According to r2SCAN+rVV10, tetragonal (P42/nmc) Hf0.5Zr0.5O2 with Ga on 12.5% of the cation sites and compensating vacancies on 3.12% of the O sites (clamped to the polar phase's (111) plane at +2% biaxial strain, in its own lowest orientation, one quasi-random Hf14Zr14Ga4O62 cell) (remark: the tetragonal cell is distorted, and is tetragonal only on average) has a crystallographic density of 7.767 g/cm^3 and an effective frequency of the polar phonons of 247 cm⁻¹. At the r2SCAN+rVV10 level, t-ZrO₂:Ba (P42/nmc) with 6.25% Ba on the cation sublattice and 3.12% charge-compensating V_O on the O sublattice (coherent with the (001) plane of the polar phase at -2% biaxial strain, in its own most stable orientation, one SQS supercell (Zr₃₀Ba₂O₆₂)) (remark: the tetragonal cell is distorted, and is tetragonal only on average) shows a crystallographic density of 6.099 g/cm^3 and an effective frequency of the polar phonons of 245 cm⁻¹. At the r2SCAN+rVV10 level, monoclinic (P21/c) HfO₂ with Al on 12.5% and Si on 6.25% of cation sites and compensating vacancies on 3.12% of O sites (stress-free, Hf₂₆Al₄Si₂O₆₂ SQS supercell, one configuration) shows a crystallographic density of 8.989 g/cm^3 and an effective frequency of the polar phonons of 343 cm⁻¹. According to DFT (PBEsol), randomly placed interstitial H atoms in W (space group Im-3m) (N_defects/N_sites = 6.0/100) has a volumetric mass density of 19.4 g/cm^3 and a volumetric strain with respect to the ideal crystal with an equal number of sites (error bar of at least 0.5 percentage points) of 1.1 %. At the r2SCAN+rVV10 level, wurtzite AlN:Mg,Hf (12.5 cation% Mg, 12.5 cation% Hf, substituted only in every second basal plane) (variable-cell relaxation to zero stress, Al₃₆Mg₆Hf₆N₄₈ supercell) shows a crystallographic density of 4.429 g/cm^3, an effective IR-active phonon frequency for E ⊥ c of 620 cm⁻¹ and an effective IR-active phonon frequency for E ∥ c of 560 cm⁻¹. According to r2SCAN+rVV10, polar orthorhombic (Pca21) HfO2 with Gd on 12.5% of the cation sites and Ta on 12.5% of the cation sites (stress-free, one quasi-random Hf24Gd4Ta4O64 cell) has a crystallographic density of 10.247 g/cm^3 and an effective frequency of the polar phonons of 294 cm⁻¹. At the r2SCAN+rVV10 level, t-ZrO₂:Sr (P42/nmc) with 3.12% Sr on the cation sublattice and 1.56% charge-compensating V_O on the O sublattice (coherent with the (111) plane of the polar phase at -3% biaxial strain, in its own most stable orientation, one SQS supercell (Zr₃₁SrO₆₃)) (remark: the tetragonal cell is distorted, and is tetragonal only on average) shows a crystallographic density of 5.914 g/cm^3 and an effective frequency of the polar phonons of 188 cm⁻¹. According to DFT (PBEsol), randomly placed Ir vacancies in IrSi (space group Pnma) (3.0 per 100 lattice sites, or 6% of the Ir sites) has a volumetric mass density of 12.5 g/cm^3 and a volumetric strain with respect to the ideal crystal with an equal number of sites (error bar of at least 0.5 percentage points) of -1.1 %. According to r2SCAN+rVV10, monoclinic ZrO₂, space group P21/c, with Si substituted on 3.12% of the cation sublattice (stress-free, Zr₃₁SiO₆₄ SQS supercell, one configuration) has a crystallographic density of 5.749 g/cm^3 and an effective frequency of the polar phonons of 355 cm⁻¹. According to r2SCAN+rVV10, monoclinic HfO₂ (P21/c) alloyed with Ca and Nb at 3.12% and 6.25% of the metal sites, respectively (stress-free, Hf₂₉Nb₂CaO₆₄ SQS supercell, one configuration) has a crystallographic density of 9.742 g/cm^3 and an effective frequency of the polar phonons of 341 cm⁻¹. At the r2SCAN+rVV10 level, monoclinic (P21/c) Hf0.5Zr0.5O2 with Y on 12.5% of the cation sites, Ti on 6.25% of the cation sites and compensating vacancies on 3.12% of the O sites (stress-free, one quasi-random Hf13Zr13Y4Ti2O62 cell) shows a crystallographic density of 7.341 g/cm^3 and an effective frequency of the polar phonons of 330 cm⁻¹. At the r2SCAN+rVV10 level, monoclinic (P21/c) ZrO2 with Ga on 6.25% of the cation sites and compensating vacancies on 1.56% of the O sites (clamped to the polar phase's (111) plane at +3% biaxial strain, in its own lowest orientation, one quasi-random Zr30Ga2O63 cell) shows a crystallographic density of 5.895 g/cm^3 and an effective frequency of the polar phonons of 320 cm⁻¹. At the rev-vdW-DF2 level, solid Zr(C6H10NO2)2(OtBu)2 (C6H10NO2 has SMILES CC([O-])=CC(=O)N(C)C) (C2/c molecular solid, 2 f.u. in each primitive cell, hypothetical packing borrowed from the analogous titanium compound) shows a dens. of 1.309 g/cm^3, a unique-axis lattice constant of 15.489 Å and a lowest optical phonon frequency at Γ of 22 cm⁻¹. According to r2SCAN+rVV10, La-substituted wurtzite Al₀.₇₅Sc₀.₂₅N (16.7% cation-site substitution) (stress-free, Al₂₈Sc₁₂La₈N₄₈ SQS supercell, one configuration) has a crystallographic density of 4.175 g/cm^3, an effective IR-active phonon frequency for E ⊥ c of 486 cm⁻¹ and an effective IR-active phonon frequency for E ∥ c of 418 cm⁻¹. According to r2SCAN+rVV10, the polar Pca2₁ phase of Hf₀.₅Zr₀.₅O₂ with 6.25 cat.% Sr and compensating vacancies on 3.12% of O sites ((001) film, -2% epitaxial strain, one Hf₁₅Zr₁₅Sr₂O₆₂ SQS supercell) has a crystallographic density of 8.169 g/cm^3 and an effective frequency of the polar phonons of 312 cm⁻¹. According to r2SCAN+rVV10, wurtzite GaN with Zn on 33.3% of the cation sites and Nb on 16.7% of the cation sites (stress-free, one quasi-random Ga24Zn16Nb8N48 cell) has a crystallographic density of 5.978 g/cm^3, an effective IR-active phonon frequency for E ⊥ c of 502 cm⁻¹ and an effective IR-active phonon frequency for E ∥ c of 440 cm⁻¹. According to r2SCAN+rVV10, monoclinic HfO₂ (P21/c) alloyed with Al and Nb at 6.25% and 6.25% of the metal sites, respectively (coherent with the (001) plane of the polar phase at 0% biaxial strain, in its own most stable orientation, one SQS supercell (Hf₂₈Al₂Nb₂O₆₄)) has a crystallographic density of 9.659 g/cm^3 and an effective frequency of the polar phonons of 338 cm⁻¹. At the r2SCAN+rVV10 level, polar orthorhombic (Pca21) ZrO2 with Ce on 12.5% of the cation sites, with the dopants filling adjacent cation planes in turn, normal to the polar phase's c axis (stress-free, Zr28Ce4O64 cell) shows a crystallographic density of 6.159 g/cm^3 and an effective frequency of the polar phonons of 282 cm⁻¹. At the DFT (PBEsol) level, randomly placed Co vacancies in CoSi (space group P2₁3) (3.1 defects per 100 lattice sites, i.e. 6% of the Co sublattice) shows a volumetric mass density of 6.62 g/cm^3 and a volumetric strain with respect to the ideal crystal with an equal number of sites (error bar of at least 0.5 percentage points) of -1.0 %. At the DFT (PBEsol) level, antisite disorder in CuAl₂ (space group I4/mcm) (long-range atomic order 0.51, ordered limit 1, random limit 0) (remark: the lattice partly rebuilt itself on relaxing; a cell changed shape, which a film might not allow) shows a volumetric mass density of 4.40 g/cm^3 and a volumetric strain with respect to the ideal crystal with an equal number of sites (error bar of at least 0.5 percentage points) of 2.1 %. At the r2SCAN+rVV10 level, the polar Pca2₁ phase of HfO₂ with 12.5 cat.% La and compensating vacancies on 3.12% of O sites ((001) film, 0% epitaxial strain, one Hf₂₈La₄O₆₂ SQS supercell) shows a crystallographic density of 9.844 g/cm^3 and an effective frequency of the polar phonons of 275 cm⁻¹. According to rev-vdW-DF2, solid Al(C3H9As)Br3 (C3H9As has SMILES C[As](C)C) (P21/m molecular solid, 2 f.u. in each primitive cell, hypothetical packing borrowed from the analogous gallium compound) has a dens. of 2.469 g/cm^3, a unique-axis lattice constant of 10.651 Å and a lowest optical phonon frequency at Γ of 25 cm⁻¹. At the rev-vdW-DF2 level, solid Dy(iPr-guan)3 (molecular crystal, space group P-1, 2 formula units per primitive cell) shows a dens. of 1.325 g/cm^3 and a lowest optical phonon frequency at Γ of 26 cm⁻¹. At the r2SCAN+rVV10 level, wurtzite AlN with Mg on 16.7% of the cation sites and Ti on 16.7% of the cation sites ((0001) film at -3% biaxial strain, one quasi-random Al32Mg8Ti8N48 cell) shows a crystallographic density of 3.446 g/cm^3, an effective IR-active phonon frequency for E ⊥ c of 660 cm⁻¹ and an effective IR-active phonon frequency for E ∥ c of 600 cm⁻¹. At the rev-vdW-DF2 level, solid In2(C4H10N2O2)(iPr)4 (C4H10N2O2 has SMILES CN([O-])CCN(C)[O-]) (P-1 molecular solid, 2 f.u. in each primitive cell, hypothetical packing borrowed from the analogous gallium compound) (remark: the real compound may be bridged, and far less volatile) shows a dens. of 1.560 g/cm^3. At the r2SCAN+rVV10 level, Lu-substituted wurtzite Ga₀.₇₅Sc₀.₂₅N (8.33% cation-site substitution) (stress-free, Ga₃₂Sc₁₂Lu₄N₄₈ SQS supercell, one configuration) shows a crystallographic density of 5.793 g/cm^3, an effective IR-active phonon frequency for E ⊥ c of 532 cm⁻¹ and an effective IR-active phonon frequency for E ∥ c of 451 cm⁻¹. At the rev-vdW-DF2 level, solid Zr(hmds)(C5H5)Cl2 (P-1 molecular solid, 2 f.u. in each primitive cell, hypothetical packing borrowed from the analogous titanium compound) shows a dens. of 1.520 g/cm^3. At the r2SCAN+rVV10 level, HfO₂:Ca (6.25 cat%) in the monoclinic P21/c phase with compensating V_O on 3.12% of sites (coherent with the (001) plane of the polar phase at -2% biaxial strain, in its own most stable orientation, one SQS supercell (Hf₃₀Ca₂O₆₂)) shows a crystallographic density of 9.924 g/cm^3 and an effective frequency of the polar phonons of 358 cm⁻¹. According to r2SCAN+rVV10, Hf₀.₅Zr₀.₅O₂:Ga (6.25 cat%) in the monoclinic P21/c phase with compensating V_O on 1.56% of sites (coherent with the (001) plane of the polar phase at +2% biaxial strain, in its own most stable orientation, one SQS supercell (Hf₁₅Zr₁₅Ga₂O₆₃)) has a crystallographic density of 7.774 g/cm^3 and an effective frequency of the polar phonons of 342 cm⁻¹. According to rev-vdW-DF2, solid C8H18Br4Si2 (SMILES CC(C)(C)[Si](Br)(Br)[Si](Br)(Br)C(C)(C)C) (molecular crystal, space group P-1, 1 formula unit per primitive cell) has a dens. of 2.057 g/cm^3 and a lowest optical phonon frequency at Γ of 26 cm⁻¹. At the r2SCAN+rVV10 level, t-Hf₀.₅Zr₀.₅O₂:Mg (P42/nmc) with 3.12% Mg on the cation sublattice and 1.56% charge-compensating V_O on the O sublattice (coherent with the (001) plane of the polar phase at 0% biaxial strain, in its own most stable orientation, one SQS supercell (Zr₁₆Hf₁₅MgO₆₃)) shows a crystallographic density of 8.023 g/cm^3. According to r2SCAN+rVV10, Zn/Sn co-substituted wurtzite AlN with cation-site fractions of 8.33% Zn and 8.33% Sn (stress-free, Al₄₀Zn₄Sn₄N₄₈ SQS supercell, one configuration) has a crystallographic density of 3.971 g/cm^3, an effective IR-active phonon frequency for E ⊥ c of 630 cm⁻¹ and an effective IR-active phonon frequency for E ∥ c of 566 cm⁻¹.